Calculated properties

Cu4ZrS4 (space group I-42m), +1.6% biaxial strain in the (110) plane by HSE06 → calculated direct gap Eg,dir 2.912 eV
TaW5 (space group Cmmm), at 1.5 GPa by PBEsol → electronic density of states near the Fermi level (within about 0.2 eV) 0.377 states/eV per atom
tetragonal Al3P2N (space group I-4m2) by LDA → Hill-averaged shear modulus GH 59.17 GPa, modulus of elasticity (Hill average) 150.7 GPa, elastic constant C11 210.1 GPa, elastic constant C12 53.22 GPa, elastic constant C13 84.99 GPa
monoclinic Rb2NaTlI4 (space group P2/m) by r2SCAN → lowest optical-branch frequency at the BZ center (negative for an imaginary mode) 24.48 cm-1
Ge4Si (space group I4/mmm) by PBEsol → formation energy per atom 0.27 eV per atom
AuCuIn2Te4 (space group I-42m) by HISS → calculated bandgap 0.81 eV
Cd2Zn3S2Se3 (space group Imm2) by Stillinger-Weber (force field) → Hill-averaged shear modulus GH 29.60 GPa, modulus of elasticity (Hill average) 77.34 GPa, Voigt-Reuss-Hill Poisson ratio ν_VRH 0.306, speed of sound (longitudinal, polycrystalline) 4.551 km s⁻¹, aggregate shear-wave velocity VS 2.404 km s⁻¹, Debye temperature from elastic wave velocities 279.7 K
K2GaH5 (space group P4/mmm) by N12 → static εr 15.0